Compound & Symmetry & Functional & Result \\
\hline
KPdNpTe₃ & P2₁/m, #11 & r2SCAN+rVV10 & mean atomic volume 33 Å³ per atom \\
SrAu₂In₃ & C2/m, #12 & r2SCAN meta-GGA & per-atom electron population of the occupied Au(5d) states 9.6; occupied Au 5d band center relative to the Fermi level -4.87 eV; per-atom electron population of the occupied In(5s) states 1.3; occupied In 5s band center relative to the Fermi level -5.30 eV; per-atom electron population of the occupied In(5p) states 2.2; occupied In 5p band center relative to the Fermi level -3.05 eV \\
CaMnO₂ & Pmmn, #59 & r2SCAN+U & main component Vzz of the EFG tensor at Ca 1.18 ×10²¹ V/m²; (Vxx − Vyy)/Vzz at the Ca site 0.47; magnitude of the Ca quadrupole coupling constant 1.16 MHz; highest-frequency Ca NQR line 0.243 MHz; main component Vzz of the EFG tensor at Mn 3.07 ×10²¹ V/m²; (Vxx − Vyy)/Vzz at the Mn site 0.48 \\
Ba2YCoO5 & P21/c & r2SCAN+U & main component Vzz of the EFG tensor at Y 9.32 ×10²¹ V/m²; (Vxx − Vyy)/Vzz at the Y site 0.26; main component Vzz of the EFG tensor at Co -11.9 ×10²¹ V/m²; (Vxx − Vyy)/Vzz at the Co site 0.57; magnitude of the Co quadrupole coupling constant 121 MHz; highest-frequency Co NQR line 25.1 MHz \\
BeAl2O4 & Pnma & r2SCAN meta-GGA & elastic stiffness C11 445 GPa; elastic stiffness C12 126 GPa; elastic stiffness C13 109 GPa; elastic stiffness C22 472 GPa; elastic stiffness C23 103 GPa; elastic stiffness C33 532 GPa \\
PtZr₆Br₁₅ & Im3̄m, #229 & r2SCAN+rVV10 & mean atomic volume 28 Å³ per atom \\
Cs2SnS3 & C2/m & r2SCAN+rVV10 & density of states effective mass for electrons 0.52 m_e; CB effective density of states at room temperature 9.4e+18 per cm³; splitting between the lowest and second-lowest conduction bands 0.17 eV; hole effective mass 2.5 m_e; density-of-states mass md* for holes 2.8 m_e; 300 K effective density of valence-band states NV 1.2e+20 per cm³ \\
CaRh₄O₈ & R3̄m, #166 & r2SCAN meta-GGA & nearest-neighbour Rh–O distance 1.98 angstrom; nearest-neighbour Ca–O distance 2.40 angstrom \\
Na₄P₄O₈N₄H₄·2H₂O & C2/c, #15 & HSE06 hybrid DFT & calculated band gap 6.4 eV \\
Sc₂ZrAlO & P4/mmm, #123 & r2SCAN meta-GGA & Re(ε) at 633 nm 4.2; imaginary part of the dielectric constant at a wavelength of 633 nm 30 \\
ordered Hf₁.₅Zr₁.₅Sn & Pmmm, #47 & r2SCAN meta-GGA & unscreened free-electron (Drude) plasma energy 3.58 eV; lowest principal unscreened plasma frequency 3.49 eV; first (lowest) plasmon energy 16.88 eV; Q_LSP (−ε′/ε″) at 633 nm 0.37; percentage of solar radiation absorbed by an opaque slab 40 %; daylight transmission at 10 nm thickness 30 % \\
La4ScIn3 & I4/mmm & r2SCAN meta-GGA & nearest-neighbour La–In distance 3.43 angstrom; nearest-neighbour La–Sc distance 3.52 angstrom \\
TaV2Ga2 & P4/mbm & r2SCAN meta-GGA & interband imaginary permittivity ε″ at 3 eV 15; interband imaginary permittivity ε″ at 5 eV 8.7 \\
C12H9Cl2N3O4 & P-1 & r2SCAN+rVV10 & E_form -0.3 eV atom⁻¹ \\
La₈PtSn₂ & C2/m, #12 & r2SCAN meta-GGA & mean atomic volume 33 Å³ per atom \\
wolframite indium tantalate & - & r2SCAN meta-GGA & per-atom electron population of the occupied In(5s) states 0.5; indium 5s band centre (filled states only, valence band top at zero) -4.91 eV; per-atom electron population of the occupied In(5p) states 0.7; indium 5p band centre (filled states only, valence band top at zero) -3.33 eV; per-atom electron population of the occupied Ta(5d) states 2.3; tantalum 5d band centre (filled states only, valence band top at zero) -3.35 eV \\
FeIr2 & I4/mmm & r2SCAN meta-GGA & average interband contribution to Im(ε) in the 800–2500 nm range 88 \\
C₂₄H₁₂B₂N₄S₄ & P1̄, #2 & r2SCAN+rVV10 & per-atom electron population of the occupied N(2p) states 3.5; nitrogen 2p band centre (filled states only, valence band top at zero) -3.84 eV; per-atom electron population of the occupied S(3p) states 4.0; sulfur 3p band centre (filled states only, valence band top at zero) -3.07 eV \\
Sc₂SbS & Pnma, #62 & r2SCAN meta-GGA & per-atom electron population of the occupied Sc(3d) states 1.8; occupied Sc 3d band center relative to the Fermi level -2.92 eV; per-atom electron population of the occupied Sb(5s) states 1.6; occupied Sb 5s band center relative to the Fermi level -9.93 eV; per-atom electron population of the occupied Sb(5p) states 4.1; occupied Sb 5p band center relative to the Fermi level -2.94 eV \\
TaCoRh₂ & P4/mmm, #123 & r2SCAN meta-GGA & average interband contribution to Im(ε) in the 800–2500 nm range 22 \\
LaAuTe₂ & Pbcm, #57 & r2SCAN+rVV10 & nearest-neighbour Au–Te distance 2.68 angstrom; nearest-neighbour La–Te distance 3.24 angstrom \\
ZrCoNi & Imma & r2SCAN meta-GGA & density of electronic states at εF 0.85 per eV per atom \\
barium metavanadate (BaV₂O₆) & C222, #21 & GW (G₀W₀@r2SCAN) & calculated band gap 5.1 eV \\
Sc₂Mn₂Sn₂C & C2/m, #12 & r2SCAN meta-GGA & logarithmic volume derivative of the magnetic moment 1.01; bulk modulus B 76.7 GPa \\
vanadium(III) oxyfluoride (VOF) & P2₁, #4 & r2SCAN+U & slope of Eg versus pressure -9.5 meV/GPa; calculated change in band gap per unit volumetric strain 1.59 eV; calculated volume deformation potential of the minimum direct band gap 1.59 eV; logarithmic volume derivative of the magnetic moment 0.15; bulk modulus B 166 GPa \\
Fr2GeF6 & P-3m1 & r2SCAN meta-GGA & density of states effective mass for electrons 0.45 m_e; CB effective density of states at room temperature 7.7e+18 per cm³; splitting between the lowest and second-lowest conduction bands 2.43 eV; hole effective mass 22 m_e; density-of-states mass md* for holes 21 m_e; 300 K effective density of valence-band states NV 2.4e+21 per cm³ \\
BaSrLaWO₆ & P1̄, #2 & r2SCAN+U & Pugh's ductility index (B/G) 2.70; longitudinal sound velocity 5.30 km/s; shear sound velocity 2.64 km/s; mean sound velocity vm 2.96 km/s; Debye temperature TD 353 K; lower limit of lattice thermal conductivity 0.94 W/(m·K) \\
SrLaAuZn & P4mm & r2SCAN meta-GGA & density of states at the Fermi level with spin-orbit coupling 0.58 per eV per atom \\
CaPd₂Si & Pnma, #62 & r2SCAN meta-GGA & average Bader volume of Ca 12.8 Å³; average Bader volume of Pd 21.3 Å³; average Bader volume of Si 15.3 Å³ \\
Tl₂NpTa₃O₁₂ & R3̄m, #166 & r2SCAN meta-GGA & calculated direct gap Eg^dir 0.90 eV; calculated SOC-corrected band gap 0.75 eV \\
tristrontium uranate (Sr₃UO₆) & P2₁/c, #14 & r2SCAN shifted to the HSE06 gap & direct absorption onset at α = 1 μm⁻¹ 4.31 eV; calculated onset–gap separation (E_onset − E_gap) 0.18 eV; direct absorption onset at α = 10 μm⁻¹ 5.20 eV; 589 nm absorption coefficient due to k-conserving transitions 0.00 per μm; ideal PCE at 0.5 μm absorber thickness (direct transitions only) 0.0 % \\
Y3VB7 & Cmcm & r2SCAN meta-GGA & elastic stiffness C11 335 GPa; elastic stiffness C12 82.2 GPa; elastic stiffness C13 72.1 GPa; elastic stiffness C22 314 GPa; elastic stiffness C23 83.3 GPa; elastic stiffness C33 375 GPa \\